First-principles data

| crystal | method | remark | rate per path of hopping in the second easiest direction (25 °C) [s⁻¹] | rate per path of hopping in the second easiest direction (100 °C) [s⁻¹] | rate per path of hopping in the second easiest direction (250 °C) [s⁻¹] | rate per path of hopping in the second easiest direction (400 °C) [s⁻¹] |
|---|---|---|---|---|---|---|
| individual cobalt atom on otherwise adsorbate-free NiSi(010) (Pnma indexing, smallest lattice constant b) | transition-state theory on r²SCAN+rVV10 | this method missed its lab check on barriers; functionals disagree on its spin; the thin slab distorts; the surface is metastable, as it has a lower form; the prefactor is assumed, and may be tenfold off | 2.7e-21 | 1.5e-14 | 6.8e-07 | 0.012 |
| lone Si ad-atom directly on GaN(101̄0), with no layer in between | transition-state theory on rev-vdW-DF2 with r²SCAN+rVV10's prefactor | the same calculation in r2SCAN+rVV10 missed its lab check on barriers; the adatom is metastable, as it's lower once it enters or rearranges the surface | 2.3e-23 | 2.6e-16 | 3e-08 | 0.00087 |